{"formula": "Ga3NAs2", "sg": "C2221", "case": "neutral As vacancy (site 2 of 2), 24-atom cell, from the pure elements", "xc": "TM", "remark": "doubtful: it includes the strain energy of another functional's geometry", "formation energy [eV]": 2.49}
{"formula": "S8SnVW2", "sg": "Imm2", "case": "neutral vanadium on the W site, pure-element reservoirs, 24-atom supercell", "xc": "r²SCAN+rVV10", "formation energy [eV]": -0.27}
{"formula": "AlTaW6", "sg": "P4/mmm", "case": "neutral W vacancy defect (VW) (site 1 of 3), pure-element reservoirs, 32-atom supercell", "xc": "DFT (PBEsol)", "formation energy [eV]": 2.56}
{"formula": "Al3Hf2Ir", "sg": "R-3m", "case": "neutral Al on the Hf site (AlHf), pure-element reservoirs, 24-atom supercell", "xc": "hybrid DFT (HSE06)", "remark": "doubtful: it includes the strain energy of another functional's geometry", "formation energy [eV]": 1.27}
{"formula": "B3SnTa4", "sg": "P63/mmc", "case": "neutral B vacancy defect (VB) (site 2 of 2), pure-element reservoirs, 48-atom supercell", "xc": "hybrid DFT (HSE06)", "remark": "doubtful: it includes the strain energy of another functional's geometry", "formation energy [eV]": 2.55}
{"formula": "C8HfTa7", "sg": "P2/m", "case": "neutral Hf on the Ta site (HfTa) (site 5 of 5), pure-element reservoirs, 32-atom supercell", "xc": "hybrid DFT (HSE06)", "remark": "doubtful: it includes the strain energy of another functional's geometry", "formation energy [eV]": -0.83}
{"formula": "Pd8Rh", "sg": "I4/mmm", "case": "neutral interstitial H atom (H_{i}), 27-atom supercell, Rh-rich conditions", "xc": "PET-MAD-S 1.6 (machine-learned potential)", "formation energy [eV]": 0.13}
{"formula": "AgCu2BiF8", "sg": "I422", "case": "neutral Ag-on-Cu antisite, 24-atom cell, from the pure elements", "xc": "r²SCAN+D3(BJ)", "formation energy [eV]": 1.57}